DFT results

- Ge-Si bond breaking by F⁻(aq) in SiGe modeled as a Ge(SiH3)(OH)2-SiH3 cluster, 2 further explicit waters, etchant at 1 mol/L, associative path: ωB97M-V/SMD//B3LYP-D4 (remark: this method missed its lab check; the change with temperature is unreliable; ωB97M-V's barriers for Ge and SiGe are far above those from measured etch rates) activation free energy at 80 °C (largest rise from the reactants or any earlier minimum) 116.9 kJ mol⁻¹, lg(k/s⁻¹) per bond from Eyring theory at 80 °C and c(etchant) = 1 mol/L -4.4
- oxidation of the Ge–Si bond in the SiGe cluster model GeH(OH)2-SiH3 by H2O2 in aqueous solution, 3 further explicit waters, etchant at 1 mol/L, multistep oxidation: ωB97M-V/SMD//B3LYP-D4 (remark: this method missed its lab check; the change with temperature is unreliable; ωB97M-V's barriers for Ge and SiGe are far above those from measured etch rates) activation free energy at 80 °C (largest rise from the reactants or any earlier minimum) 98.8 kJ mol⁻¹, lg(k/s⁻¹) per bond from Eyring theory at 80 °C and c(etchant) = 1 mol/L -1.8
- HF-mediated Si–O bond scission in the SiO2 model cluster Si(OH)F2-OSiH3 in water, 3 further explicit waters, etchant at 1 mol/L, associative path: ωB97M-V/SMD//B3LYP-D4 (remark: this method missed its lab check; the change with temperature is unreliable) activation free energy at 80 °C (largest rise from the reactants or any earlier minimum) 45.2 kJ mol⁻¹, lg(k/s⁻¹) per bond from Eyring theory at 80 °C and c(etchant) = 1 mol/L 6.2
- Si–N bond cleavage in the silicon nitride cluster model Si(OH)3-NHSiH3 by F⁻ with NH4⁺ in aqueous solution, 3 further explicit waters, etchant at 1 mol/L, its parts already together, associative path: ωB97M-V/SMD//B3LYP-D4 (remark: this method missed its lab check; the change with temperature is unreliable; ωB97M-V's Si-N barriers are far below those from measured etch rates) activation free energy at 80 °C (largest rise from the reactants or any earlier minimum) 50.0 kJ mol⁻¹, lg(k/s⁻¹) per bond from Eyring theory at 80 °C and c(preassociated etchant) = 1 mol/L 5.5
- Si–C bond scission in SiF3-CH3, a molecular model of low-k organosilicate glass, via acidic hydrolysis with H3O⁺ in water, 4 further explicit waters, etchant at 1 mol/L, associative path: ωB97M-V/SMD//B3LYP-D4 (remark: this method missed its lab check; the change with temperature is unreliable; probably too high, as the hydronium must stay beside the bond) activation free energy at 80 °C (largest rise from the reactants or any earlier minimum) 181.8 kJ mol⁻¹, lg(k/s⁻¹) per bond from Eyring theory at 80 °C and c(etchant) = 1 mol/L -14.0, activation free energy at 160 °C (largest rise from the reactants or any earlier minimum) 198.1 kJ mol⁻¹, lg(k/s⁻¹) per bond from Eyring theory at 160 °C and c(etchant) = 1 mol/L -10.9
- Si-Si bond cleavage in SiH2(OH)-SiH2OH (a cluster model of silicon) by HF in aqueous solution, 3 further explicit waters, etchant at 1 mol/L, associative path: ωB97M-V/SMD//B3LYP-D4 (remark: this method missed its lab check; the change with temperature is unreliable) activation free energy at 80 °C (largest rise from the reactants or any earlier minimum) 73.1 kJ mol⁻¹, lg(k/s⁻¹) per bond from Eyring theory at 80 °C and c(etchant) = 1 mol/L 2.1
- aqueous cleavage of the Si-N bond of Si(OPO(OH)2)(OH)2-NHSiH3 (a cluster model of nitride in phosphoric acid) by water (helped by H3PO4), 3 further explicit waters, etchant at 1 mol/L, associative path: ωB97M-V/SMD//B3LYP-D4 (remark: this method missed its lab check; the change with temperature is unreliable; ωB97M-V's Si-N barriers are far below those from measured etch rates) activation free energy at 80 °C (largest rise from the reactants or any earlier minimum) 29.9 kJ mol⁻¹, lg(k/s⁻¹) per bond from Eyring theory at 80 °C and c(etchant) = 1 mol/L 8.4, activation free energy at 160 °C (largest rise from the reactants or any earlier minimum) 49.0 kJ mol⁻¹, lg(k/s⁻¹) per bond from Eyring theory at 160 °C and c(etchant) = 1 mol/L 7.0
- Sn(OH)3–OSn(OH)3 + H3O⁺(aq) (Sn–O acid hydrolysis, SnO2 cluster model), 6 further explicit waters, etchant at 1 mol/L, hydrolysis: ωB97M-V/SMD//B3LYP-D4 (remark: this method missed its lab check; the change with temperature is unreliable; the metal has fewer neighbors than in many solids, so may react far more easily than its film; the metal may hold too few waters; ωB97M-V's barriers on metals are below measured ones; forms with a further bridge, which can be much lower, were left out) activation free energy at 80 °C (largest rise from the reactants or any earlier minimum) 42.7 kJ mol⁻¹, lg(k/s⁻¹) per bond from Eyring theory at 80 °C and c(etchant) = 1 mol/L 6.5, activation free energy at 160 °C (largest rise from the reactants or any earlier minimum) 43.0 kJ mol⁻¹, lg(k/s⁻¹) per bond from Eyring theory at 160 °C and c(etchant) = 1 mol/L 7.8
- the aqueous cleavage of the Zr-O bond of Zr(OH)3-OZr(OH)3 (a cluster model of ZrO2) by HCl, 3 further explicit waters, etchant at 1 mol/L, its parts already together, a path on which the metal first binds the new group: ωB97M-V/SMD//B3LYP-D4 (remark: this method missed its lab check; the change with temperature is unreliable; the metal has fewer neighbors than in many solids, so may react far more easily than its film; the metal may hold too few waters; ωB97M-V's barriers on metals are below measured ones; forms with a further bridge, which can be much lower, were left out) activation free energy at 80 °C (largest rise from the reactants or any earlier minimum) 51.2 kJ mol⁻¹, lg(k/s⁻¹) per bond from Eyring theory at 80 °C and c(preassociated etchant) = 1 mol/L 5.3
- SiH2(GeH3)-GeH3 + HO2⁻ reaction in aqueous solution (Si–Ge bond oxidation, SiGe cluster model), 3 further explicit waters, etchant at 1 mol/L, multistep oxidation: ωB97M-V/SMD//B3LYP-D4 (remark: this method missed its lab check; the change with temperature is unreliable; ωB97M-V's barriers for Ge and SiGe are far above those from measured etch rates) activation free energy at 80 °C (largest rise from the reactants or any earlier minimum) 66.6 kJ mol⁻¹, lg(k/s⁻¹) per bond from Eyring theory at 80 °C and c(etchant) = 1 mol/L 3.0
- Ge-H bond oxidation by H2O2 in water (SiGe cluster model Ge(SiH3)2F-H), 3 further explicit waters, etchant at 1 mol/L, multistep oxidation: ωB97M-V/SMD//B3LYP-D4 (remark: this method missed its lab check; the change with temperature is unreliable; probably too high, as this functional overestimates saddles with a long O-O bond; ωB97M-V's barriers for Ge and SiGe are far above those from measured etch rates) activation free energy at 80 °C (largest rise from the reactants or any earlier minimum) 150.8 kJ mol⁻¹, lg(k/s⁻¹) per bond from Eyring theory at 80 °C and c(etchant) = 1 mol/L -9.4
- reaction of H2O2 with Si(OH)F2–OSiH3 (model compound for SiO2) in water that cleaves the Si–O linkage but not the reagent's O–O bond, 3 further explicit waters, etchant at 1 mol/L, associative path: ωB97M-V/SMD//B3LYP-D4 (remark: this method missed its lab check; the change with temperature is unreliable) activation free energy at 80 °C (largest rise from the reactants or any earlier minimum) 79.0 kJ mol⁻¹, lg(k/s⁻¹) per bond from Eyring theory at 80 °C and c(etchant) = 1 mol/L 1.2